We ran HSE06 with spin–orbit coupling on conduction-band electrons in BaAg2ZrS4 (space group I222) and found that its peak thermoelectric power factor per relaxation time at room temperature is 7.0 ×10¹⁰ W/(m K² s), its peak thermoelectric power factor per relaxation time at 600 K is 19 ×10¹⁰ W/(m K² s) and its peak thermoelectric power factor per relaxation time at 900 K is 29 ×10¹⁰ W/(m K² s).
We ran DFT (r2SCAN) on GdPtSb (space group F-43m) (remark: without LO-TO splitting) and found that its highest Γ-point phonon frequency is 151 cm⁻¹.
When Sr3LaMn2W2O12 (space group P1) (at 600 K) is calculated with r2SCAN+U, the frequency below which phonons contribute 50% of κL in 100 nm grains is 56 cm⁻¹ and the frequency below which phonons contribute 90% of κL in 100 nm grains is 170 cm⁻¹.
When TlFeSe2 (space group C2/m) is calculated with r2SCAN+rVV10 and HSE06, the ν of the strongest IR band is 246 cm⁻¹, the infrared intensity IIR of the strongest IR-active phonon is 166 km/mol, the total IR intensity is 447 km/mol and the maximum polar-mode LO frequency ωLO is 300 cm⁻¹.
We ran DFT (r2SCAN) on ScZr2N3 (space group Immm) and found that its phonon energy ħω below which 50% of the resistivity ρ(77 K) arises is 23 meV.
When the XPS Si 2p signal of Ti3P-type Ta3Si (reference: silicon, in space group 227) is calculated with DFT (r2SCAN), the Fermi-level-referenced binding energy (BE) is 98.28 eV, the XPS binding energy shift is -0.51 eV, the core-level shift in the initial-state approximation is -0.39 eV and the final-state screening contribution to the chemical shift is -0.11 eV.
When RbFe2F6 (space group Pnma) (at 300 K) is calculated with r2SCAN+U, the intragrain lattice thermal conductivity along a for a grain size of 100 nm is 0.98 W/mK, the κL along b in a single 100 nm grain is 1.5 W/mK and the phonon thermal conductivity in the c direction inside one 100 nm grain is 1.1 W/mK.
We ran r2SCAN+rVV10 on ZnIn2Se2S2 (space group C2) (at 600 K) and found that its lattice component of thermal conductivity (κl) is 2.8 W/mK, its lattice thermal conductivity without isotope scattering is 2.9 W/mK, its lattice thermal conductivity κL for 100 nm grains is 1.9 W/mK, its thermal diffusivity α (lattice only) is 1.8 mm²/s, its isochoric volumetric heat capacity is 1.61 MJ/(m³ K) and its heat-capacity-weighted mean anharmonic linewidth relative to frequency (%) is 3.0.